Simulation summary

At the r²SCAN level, IrCo4Si10 [I4/mmm] shows a mean density of states in a window of roughly ±0.4 eV centred on EF of 0.327 states/eV per atom.